r2SCAN-D4//ωB97X-D3(BJ) predicts that a ligand-exchange intermediate for MoO2F2(g) + Al(CH3)2Cl(g) → MoO2ClF(g) + Al(CH3)2F(g) (singlet, with both the old and the new bonds) (remark: not checked against measurements) has a H − H(separated reactants) at 298 K of -98.5 kJ mol⁻¹.
PBE0-D3(BJ)//ωB97X-D3(BJ) predicts that a ligand-exchange intermediate for RhCl(CO)2(g) + SiH2Cl2(g) → RhH(CO)2(g) + SiHCl3(g) (singlet, whose only reacting bonds are the old Rh-Cl and the new Rh-H) (remark: not checked against measurements) has a H − H(separated reactants) at 298 K of -90.0 kJ mol⁻¹.
PW6B95-D3(BJ)//ωB97X-D3(BJ) predicts that the encounter complex for gas-phase conversion of RuOF4 and AlCl3 into RuOClF3 and AlCl2F by ligand exchange (singlet) (remark: not checked against measurements) has a H − H(separated reactants) at 298 K of -74.6 kJ mol⁻¹.
PW6B95-D3(BJ)//ωB97X-D3(BJ) predicts that the reactant complex of the gas-phase protolysis CuCl + H2O2 → Cu(OOH) + HCl (singlet) (remark: not checked against measurements) has a H − H(separated reactants) at 298 K of -90.8 kJ mol⁻¹.
r2SCAN-D4//ωB97X-D3(BJ) predicts that the product complex of the gas-phase silylation Ni(CH2CHCH2)Cp + SiH2Cl2 → Ni(SiHCl2)Cp + CH3CHCH2 (singlet) (remark: not checked against measurements) has a H − H(separated reactants) at 298 K of -102.5 kJ mol⁻¹.
ωB97M-V//ωB97X-D3(BJ) predicts that the pre-reaction complex of the gas-phase reaction Si(OCH3)3(CH2CH2CH3) + Si(OH)(NH2)3 → Si(NH2)3(OSi(OCH3)2(CH2CH2CH3)) + CH3OH (singlet; second reactant: a molecular model of a silanol on nitride; surface modeled: silicon nitride) (remark: not checked against measurements) has a H − H(separated reactants) at 298 K of -34.1 kJ mol⁻¹.
ωB97M-V//ωB97X-D3(BJ) gives the reactant complex of the gas-phase ligand exchange Ir(acac)(CO)2 + Al(CH3)2Cl → IrCl(CO)2 + Al(acac)(CH3)2 (singlet; acac: acetylacetonate) (remark: not checked against measurements) a H − H(separated reactants) at 298 K of -70.8 kJ mol⁻¹.
ωB97M-V//ωB97X-D3(BJ) gives the product complex of the vapor-phase ligand redistribution InF3 + Al(CH3)2Cl → InClF2 + Al(CH3)2F (singlet) (remark: not checked against measurements) a H − H(separated reactants) at 298 K of -272.1 kJ mol⁻¹.
r2SCAN-D4//ωB97X-D3(BJ) gives the product complex of the gas-phase silylation NiCp2 + SiH4 → Ni(SiH3)Cp + CpH (triplet) (remark: not checked against measurements) a H − H(separated reactants) at 298 K of 107.8 kJ mol⁻¹.
ωB97M-V//ωB97X-D3(BJ) predicts that the reactant complex of the gas-phase reaction MoO2Br2 + SiH(OSiH3)3 → MoO2(Si(OSiH3)3)Br + HBr (singlet; second reactant: a molecular model of a hydride; surface modeled: silica) (remark: not checked against measurements) has a H − H(separated reactants) at 298 K of -32.4 kJ mol⁻¹.
ωB97M-V//ωB97X-D3(BJ) predicts that the reactant-side complex (MoF6 + Si(NH2)(OSiH3)3 → Mo(NH2)F5 + SiF(OSiH3)3, gas phase) (singlet; second reactant: a molecular model of an amino group on oxide; surface modeled: silicon oxynitride) (remark: not checked against measurements) has a H − H(separated reactants) at 298 K of -47.2 kJ mol⁻¹.
ωB97M-V//ωB97X-D3(BJ) gives the product complex of the gas-phase reaction HfCp2Cl2 + SiF(OH)(OSiH3)2 → Hf(OSiF(OSiH3)2)CpCl2 + CpH (singlet; second reactant: a molecular model of a silanol beside a fluoride; surface modeled: silica) (remark: not checked against measurements) a H − H(separated reactants) at 298 K of -51.1 kJ mol⁻¹.
r2SCAN-D4//ωB97X-D3(BJ) predicts that the post-reactive complex in the gas-phase abstraction reaction of MoOCl3 with CH3 to give MoOCl2 and CH3Cl (triplet) (remark: not checked against measurements) has a H − H(separated reactants) at 298 K of -28.0 kJ mol⁻¹.
PBE0-D3(BJ)//ωB97X-D3(BJ) predicts that the encounter complex for gas-phase conversion of Rh(CH2CHCH2)3 and AlCl3 into Rh(CH2CHCH2)2Cl and Al(CH2CHCH2)Cl2 by ligand exchange (singlet) (remark: not checked against measurements) has a H − H(separated reactants) at 298 K of -82.6 kJ mol⁻¹.
PBE0-D3(BJ)//ωB97X-D3(BJ) predicts that a ligand-exchange intermediate for WCl5(g) + AlI3(g) → WCl4I(g) + AlClI2(g) (doublet, with both the old and the new bonds) (remark: not checked against measurements; strong spin-orbit coupling is left out) has a H − H(separated reactants) at 298 K of -106.9 kJ mol⁻¹.
ωB97M-V//ωB97X-D3(BJ) gives an intermediate complex in the gas-phase oxidative addition reaction of RhCl(PF3) with SiH2Cl2 yielding Rh(SiH2Cl)Cl2(PF3) (triplet, with both the old and the new bonds, off the path) (remark: not checked against measurements) a H − H(separated reactants) at 298 K of -51.0 kJ mol⁻¹.
PBE0-D3(BJ)//ωB97X-D3(BJ) predicts that the reactant-side complex (SiCl3(CH2CH2CH3) + HOSiH2OSiH2OH → SiCl2(CH2CH2CH3)(OSiH2OSiH2OH) + HCl, gas phase) (singlet; path: proton relay through the neighboring OH; second reactant: a molecular model of a pair of neighbouring silanols; surface modeled: silica) (remark: not checked against measurements) has a H − H(separated reactants) at 298 K of -26.6 kJ mol⁻¹.
ωB97M-V//ωB97X-D3(BJ) predicts that a ligand-exchange intermediate for MoF6(g) + BCl3(g) → MoClF5(g) + BCl2F(g) (singlet, with both the old and the new bonds) (remark: not checked against measurements) has a H − H(separated reactants) at 298 K of 39.1 kJ mol⁻¹.
PBE0-D3(BJ)//ωB97X-D3(BJ) gives the product complex of the gas-phase protolysis Rh(EtCp)(CO)2 + HI → RhI(CO)2 + EtCpH (singlet; EtCpH: 1-ethylcyclopentadiene) (remark: not checked against measurements) a H − H(separated reactants) at 298 K of -57.4 kJ mol⁻¹.
PW6B95-D3(BJ)//ωB97X-D3(BJ) gives an intermediate in the insertion RhH(CO)4(g) + SiH2(g) → Rh(SiH3)(CO)4(g) (singlet, with both the old and the new bonds) (remark: not checked against measurements) a H − H(separated reactants) at 298 K of -77.9 kJ mol⁻¹.
ωB97M-V//ωB97X-D3(BJ) gives the pre-reaction complex of the gas-phase protolysis Al(CH3)2Cl + CH3OH → Al(CH3O)(CH3)2 + HCl (singlet) (remark: not checked against measurements) a H − H(separated reactants) at 298 K of -95.9 kJ mol⁻¹.
PW6B95-D3(BJ)//ωB97X-D3(BJ) predicts that an intermediate of the gas-phase insertion Ti(N(CH3)2)2Cl2 + SiH2 → Ti(N(CH3)2)2(SiH2Cl)Cl (singlet, with both the old and the new bonds, off the path) (remark: not checked against measurements) has a H − H(separated reactants) at 298 K of -115.5 kJ mol⁻¹.
PBE0-D3(BJ)//ωB97X-D3(BJ) gives the reactant-side complex (Al(CH3)3 + Si(OCH3)(OSiH3)3 → Al(CH3O)(CH3)2 + Si(CH3)(OSiH3)3, gas phase) (singlet; second reactant: a molecular model of a methoxy group; surface modeled: silica) (remark: not checked against measurements) a H − H(separated reactants) at 298 K of -75.1 kJ mol⁻¹.
PBE0-D3(BJ)//ωB97X-D3(BJ) gives the pre-reaction complex of the gas-phase silylation RhCl(CO)2 + SiH4 → Rh(SiH3)(CO)2 + HCl (singlet) (remark: not checked against measurements) a H − H(separated reactants) at 298 K of -75.8 kJ mol⁻¹.
ωB97M-V//ωB97X-D3(BJ) predicts that the product complex of the gas-phase protolysis Ti(N(CH3)2)4 + HCl → Ti(N(CH3)2)3Cl + HN(CH3)2 (singlet) (remark: not checked against measurements) has a H − H(separated reactants) at 298 K of -139.0 kJ mol⁻¹.
ωB97M-V//ωB97X-D3(BJ) predicts that the pre-reaction complex of the gas-phase protolysis SiH2Cl2 + N2H4 → SiHCl2NHNH2 + H2 (singlet) (remark: not checked against measurements) has a H − H(separated reactants) at 298 K of -26.1 kJ mol⁻¹.
ωB97M-V//ωB97X-D3(BJ) gives the product complex of the gas-phase ligand exchange MoO2Cl2 + Al(N(CH3)2)3 → MoO2(N(CH3)2)Cl + Al(N(CH3)2)2Cl (singlet) (remark: not checked against measurements) a H − H(separated reactants) at 298 K of -219.2 kJ mol⁻¹.
r2SCAN-D4//ωB97X-D3(BJ) gives the reactant complex of the gas-phase protolysis Cu(acac)2 + HCOOH → Cu(HCOO)(acac) + Hacac (doublet; Hacac: acetylacetone (enol), acac: acetylacetonate) (remark: not checked against measurements) a H − H(separated reactants) at 298 K of -53.8 kJ mol⁻¹.
ωB97M-V//ωB97X-D3(BJ) gives the reactant complex of the gas-phase ligand exchange Ti(N(CH3)2)4 + AlH3 → TiH(N(CH3)2)3 + AlH2(N(CH3)2) (singlet) (remark: not checked against measurements) a H − H(separated reactants) at 298 K of -134.8 kJ mol⁻¹.
r2SCAN-D4//ωB97X-D3(BJ) predicts that the pre-reaction complex of the gas-phase protolysis ZrCl4 + H2O2 → Zr(OOH)Cl3 + HCl (singlet) (remark: not checked against measurements) has a H − H(separated reactants) at 298 K of -59.7 kJ mol⁻¹.
PW6B95-D3(BJ)//ωB97X-D3(BJ) predicts that a ligand-exchange intermediate for MoO2Cl2(g) + AlH3(g) → MoH(O)2Cl(g) + AlH2Cl(g) (singlet, with both the old and the new bonds) (remark: not checked against measurements) has a H − H(separated reactants) at 298 K of -94.7 kJ mol⁻¹.
r2SCAN-D4//ωB97X-D3(BJ) predicts that a ligand-exchange intermediate for TiI4(g) + AlH3(g) → TiHI3(g) + AlH2I(g) (singlet, with both the old and the new bonds) (remark: not checked against measurements) has a H − H(separated reactants) at 298 K of -94.5 kJ mol⁻¹.